DFT results

rev-vdW-DF2 run on the reaction MoF6* → MoF5* + F* on Mo(321) precovered with 10.8 H per nm², 1.11 nm² cell (remark: this method missed its lab check on clean surfaces' barriers; further bonds break past the saddle) finished: energy of the transition state relative to the gas-phase reactant = -2.52 eV
rev-vdW-DF2 run on H-transfer step from adsorbed CHCHCCH to the Ru(10-15) surface, CHCHCCH* → CHCHCC* + H* (remark: not checked against measurements) finished: reaction energy (each species adsorbed separately) = -0.25 eV
r2SCAN with semicore states run on amorphous InGaZnO4 of low density (5.53 g/cm³), Zn atom (bonded to 4 O at 1.85 to 2.06 Å), defect-free, quenched sample 7 (remark: such values missed their lab check; a learned potential made the glass) finished: quadrupole coupling C_Q of ⁶⁷Zn = -26.3 MHz
PBE0-D3(BJ)//ωB97X-D3(BJ) run on product complex of the gas-phase silylation Al(CH3CH(CH3)O)(CH3)2 + SiH4 → Al(SiH3)(CH3)2 + CH3CH(CH3)OH, S = 0 (remark: not checked against measurements) finished: enthalpy at 298 K relative to the separated reactants = 32.7 kJ/mol
scalar-relativistic LDA run on isolated neutral H–Li atom pair, lowest-lying state found, measured from the free-atom dissociation limit (remark: not checked against measurements) finished: interaction energy (0.25 Å apart) = 65.12 eV, interaction energy (0.3 Å apart) = 47.64 eV, interaction energy (0.35 Å apart) = 36.40 eV, interaction energy (0.4 Å apart) = 28.58 eV, interaction energy (0.45 Å apart) = 22.72 eV, interaction energy (0.5 Å apart) = 18.07 eV
rev-vdW-DF2//r2SCAN+rVV10 run on chlorinated m-HfO₂(-111), Cl areal density 9.2 × 10¹⁴ cm⁻², ligand transfer Cl* + BBr3 → Br* + BClBr2, which hands Br to a top Hf atom (originally bonded to 4 O and 3 Cl), surface unit cell of 1.31 nm² (remark: r2SCAN+rVV10 missed its lab check on barriers; a far lower form of the product probably exists; a lower path may exist; includes the strain of a crowded layer) finished: reverse barrier (from the adsorbed products) = 1.42 eV
transition-state theory on r2SCAN+rVV10 run on otherwise hydrogen-covered silicon (001)-(2×1) surface with SB steps in the rebonded configuration, reaction NH3(g) → NH2* + H* (dissociative adsorption) at the two atoms of the upper terrace's last dimer (bare Si and bare Si), surface cell area 4.73 nm² (remark: this method missed its lab check on barriers) finished: log10 of the rate of crossing the barrier in s⁻¹ (from the gas at 1 Torr, per free site, 800 °C) = 4.9, log10 of the rate of crossing the barrier in s⁻¹ (from the gas at 1 Torr, per free site, 1000 °C) = 4.6, log10 of the rate constant of crossing the barrier in s⁻¹ (from the adsorbed state, 400 °C) = 8.7, log10 of the rate constant of crossing the barrier in s⁻¹ (from the adsorbed state, 600 °C) = 9.7, log10 of the rate constant of crossing the barrier in s⁻¹ (from the adsorbed state, 800 °C) = 10.3, log10 of the rate constant of crossing the barrier in s⁻¹ (from the adsorbed state, 1000 °C) = 10.7
rev-vdW-DF2//r2SCAN+rVV10 run on TaCl₅ adsorbed on the α-quartz SiO₂ (0001) surface (9.7 geminal silanols nm⁻²), molecularly adsorbed at 0.70 per nm² (remark: the same calculation in r2SCAN+rVV10 missed its lab check) finished: adsorption energy (negative if bound) = -0.80 eV
DFT-r2SCAN run on α-alumina, N incorporated on the O sublattice paired with C incorporated on the Al sublattice, lowest-energy configuration for each charge state (remark: not checked against measurements) finished: lowest principal value of the elastic dipole (positive if it expands the crystal) (charge -2, Fermi level at the valence band top) = 7.3 eV, middle principal value of the elastic dipole (positive if it expands the crystal) (charge -2, Fermi level at the valence band top) = 18.2 eV, highest principal value of the elastic dipole (positive if it expands the crystal) (charge -2, Fermi level at the valence band top) = 26.9 eV
r2SCAN+rVV10 with HSE06 band edges run on tellurantimony (antimony telluride), As incorporated on the Sb sublattice, dopant-favourable growth limit, (Δμ_As, Δμ_Sb) = (0, -0.31) eV with respect to the elements (remark: an unsure finite-size correction; not checked against measurements) finished: formation energy with Fermi level at valence band top (charge 0) = 0.13 eV, formation energy with Fermi level in mid gap = 0.13 eV
r2SCAN molecular dynamics run on cubic germanium (Ge) (Fd-3m, cubic), primary knock-on germanium atom, single 11.9 eV recoil event, 4 Ge nearest neighbours, 144-atom supercell at 0 K, initial velocity ~3° from [111] and 3° from the vector to one of those neighbours, aimed to miss the Ge atom 2.5 Å ahead by 0.1 Å finished: kinetic energy of the struck atom (at 59.36 fs) = 0.80 eV, kinetic energy of the struck atom (at 89.69 fs) = 0.27 eV, kinetic energy of the struck atom (at 136.51 fs) = 0.06 eV, kinetic energy of the struck atom (at 204.01 fs) = 0.02 eV, kinetic energy of the struck atom (at 301.51 fs) = 0.03 eV, kinetic energy of the struck atom (at 444.01 fs) = 0.03 eV
PBE0-D3(BJ) run on gas-phase reaction Fe(CO)4(NMe3) → Fe(CO)3(NMe3) + CO (remark: this method missed its lab check; a ground state's spin is unsure) finished: bond dissociation enthalpy at 298 K = 111.0 kJ/mol, reaction entropy at 298 K and 1 bar = 194 J/(mol K)
DFT-r2SCAN run on β-Si3N4 (P63/m), Bi on Si's site, net spin 1 μB at charge 0 and 0 μB at charge -1, in a metastable form at charge -1 (remark: one charge is never the lowest (negative U); this method missed its lab check) finished: transition level above valence band (0/-1) = 1.10 eV, transition level below conduction band (0/-1) = 3.88 eV
CCSD(T)//ωB97X-D3(BJ) run on gas-phase ion-pair dissociation e⁻ + SiClBr₂ → SiClBr⁺ + Br⁻ + e⁻ (remark: not checked against measurements) finished: thermochemical threshold energy at 0 K = 8.26 eV
r2SCAN-D4//ωB97X-D3(BJ) run on Cl atom elimination from WHCl₅ upon gas-phase electron capture to leave the WHCl₄⁻ anion (remark: not checked against measurements) finished: thermochemical threshold energy at 0 K = -0.48 eV
RPBE//r2SCAN+rVV10 run on bare Cu(111), reaction Ti(NMe2)4 → Ti(NMe2)3* + NMe2* (dissociative adsorption), 0.88 nm² cell (remark: not checked against measurements) finished: adsorption energy before reaction (negative if bound) = 1.79 eV, reaction energy (from the separated reactants to the product) = 2.33 eV, reaction energy (from the separated reactants to the product, at the best site found) = 1.81 eV